Q: What does r2SCAN shifted to the HSE06 gap give for triclinic Ag2W2O7 [P-1]?
A: The long-wavelength index of refraction is 2.23, the electronic contribution to the dielectric constant is 4.98, the optical constant n at 589 nm is 2.33, the birefringence in the long-wavelength limit is 0.117, the optical birefringence at 589 nm is 0.158 and the Abbe coefficient is 16.

Task: estimate the r2SCAN+rVV10 shifted to the HSE06 gap result for monoclinic AgPb2Br5 [C2/c].
Answer: long-wavelength index of refraction 2.32, electronic contribution to the dielectric constant 5.39, optical constant n at 589 nm 2.44, birefringence in the long-wavelength limit 0.069, optical birefringence at 589 nm 0.087 and Abbe coefficient 14

Task: estimate the r2SCAN shifted to the HSE06 gap result for trigonal RbTlCr2O8 [P-3].
Answer: long-wavelength index of refraction 2.03, electronic contribution to the dielectric constant 4.14, optical constant n at 589 nm 2.13, birefringence in the long-wavelength limit 0.040, optical birefringence at 589 nm 0.042 and Abbe coefficient 14

Q: What does r2SCAN shifted to the HSE06 gap give for rhombohedral YbAl3(BO3)4 [R32]?
A: The long-wavelength index of refraction is 1.68, the electronic contribution to the dielectric constant is 2.81, the optical constant n at 589 nm is 1.69, the birefringence in the long-wavelength limit is 0.074, the optical birefringence at 589 nm is 0.083 and the Abbe coefficient is 50.